anatase TiO2, (001) film strained 50% of the way to the lattice of CaRuO3, space group I41/amd | DD-PBE0 on r²SCAN+rVV10 geometries (remark: not checked against measurements) | theoretical bandgap 3.4 eV
aqueous half-reaction [Pt(OH)2(H2O)4]²⁺ + 2 e⁻ ⇌ [Pt(OH)2(H2O)2] + 2 H2O | PBE0-D3(BJ)/SMD//B3LYP-D4 with 12 explicit outer waters (remark: the method's mean absolute error on like measurements is 0.19 V) | standard half-cell reduction potential versus SHE 0.88 V
reaction C2* → 2 C* on Si-terminated HfSi(210) (axes b < c < a) | rev-vdW-DF2 (remark: the saddle has no imaginary mode on a rigid slab; the surface itself rearranges) | d(C–C) at the saddle point for the bond being cleaved 2.42 angstrom | net QTAIM charge on the adsorbate in the transition state -3.45 e | ΔZPE‡ (forward) -0.09 eV
lone ruthenium adatom on suspended monolayer 1H-WSe2 with one W and three of its coordinating Se atoms missing, cut from the upper surface, where it lands from below | r²SCAN+rVV10 | Ru Bader charge 0.01 e | Hirshfeld magnetic moment of Ru 0.40 Bohr magnetons | total spin moment M_tot 2 Bohr magnetons | d_min(Ru–Se) 2.41 angstrom | d_min(Ru–W) 2.84 angstrom
amorphous InGaZnO4 (cooled at 3 K/ps), Zn atom (bonded to 4 O at 1.90 to 2.10 Å), defect-free, quenched sample 3 | r²SCAN with semicore states (remark: such values missed their lab check; a learned potential made the glass) | ⁶⁷Zn quadrupolar coupling constant C_Q 24.4 MHz
surface reaction CH3N(CH3)CH2CH2NCH3_ads → CH3NCH2CHN(CH3)CH3_ads + H_ads on NiSi(111), Ni/Si termination | RPBE//rev-vdW-DF2 (remark: not checked against measurements) | reaction energy relative to isolated adsorbed species, without coadsorbate interactions -0.30 eV
substitutional P at a Si dangling-bond site back-bonded to three N atoms near the SiO2/Si3N4 interface, 6.8 Å into the amorphous Si3N4 from interface 1 | HISS (remark: one site in one model; the same calculation in HSE06 missed its lab check) | E(+2/0) − EV, with EV of amorphous Si3N4 2.11 eV | E(0/-2) − EV, with EV of amorphous Si3N4 3.93 eV
fluorite-type CoSi2 [Fm-3m, no. 225], In–vacancy pair moving on the Co sublattice, path: the lowest for long-range travel | PBEsol (remark: not checked against measurements) | lowest principal component of the activation elastic dipole tensor, transition state minus the orientation average of the ground state (positive if the crystal expands) 1.8 eV | ΔP2 (ΔP1 ≤ ΔP2 ≤ ΔP3), principal values of the saddle-point elastic dipole minus the orientation-averaged ground-state dipole, positive = expansive 6.0 eV | maximum eigenvalue of the elastic dipole difference P_saddle − ⟨Pgs⟩, with ⟨ ⟩ the average over orientations (positive = expansive) 11.0 eV
bare Mo(110), reaction [C5H13O2Si]* + Hf(NMe2)4 → NMe2* + [C5H13O2Si]Hf(NMe2)3* (Hf(NMe2)4 = tetrakis(dimethylamido)hafnium) at a full inhibitor layer of trimethoxy(propyl)silane (bound by Si(nPr)(OMe)3 → SiC5H13O2* + CH2O* + ½ H2; 2.0 per nm²), 1.54 nm² cell, gas at 10 Pa | transition-state theory on rev-vdW-DF2//r²SCAN+rVV10 (remark: not checked against measurements; a product has no bond to the surface, and might desorb; an unconfirmed saddle; other bonds change too; with estimated vibrations) | log10 of the net turnover frequency in s⁻¹ at 150 °C, neglecting competing reactions -27.6 | log10 of the net turnover frequency in s⁻¹ at 250 °C, neglecting competing reactions -23.5 | log10 of the net turnover frequency in s⁻¹ at 350 °C, neglecting competing reactions -20.7
W(110) (clean surface), reaction HfCp(NMe2)3 → C11H22HfN3* + H* (by C-H scission; HfCp(NMe2)3 = (cyclopentadienyl)tris(dimethylamido)hafnium) at a full inhibitor layer of benzotriazole (bound by benzotriazole → C6H5N3*; 2.0 per nm²), less one molecule per cell,, 1.48 nm² cell | r²SCAN+rVV10 | TS bond length of the reacting C–H pair 1.45 angstrom | TS bond length of the reacting H–W pair 1.84 angstrom | TS bond length of the reacting C–W pair 2.27 angstrom
4H-SiC, substitutional Fe impurity at the Si site, 4H polytype, charge +2, spin 1, on the hexagonal site of Si, about C3v symmetry, nucleus: Si with 4 C at 1.87 to 1.93 Å, 3.11 Å from the atom with the most spin, mean of 3 alike | PBEsol on HSE06 geometries (remark: may be spin-contaminated; the isotropic part lacks core polarization) | ²⁹Si Fermi contact term -3.01 MHz | anisotropic ²⁹Si hyperfine constant b (A∥ = a + 2b) -1.56 MHz
outward migration of oxygen at Ru(0001), the most weakly bound atom of an adsorbed layer of 5.2 O atoms/nm² (3 per cell), with the others left on the surface, from its most stable site 2.15 to 4.3 Å deep to that up to 2.15 Å deep | rev-vdW-DF2 + harmonic transition-state theory (remark: not checked against measurements) | log10 of the rate coefficient in 1/s at 200 °C -2.5 | log10 of the rate coefficient in 1/s at 300 °C 0.2 | log10 of the rate coefficient in 1/s at 400 °C 2.1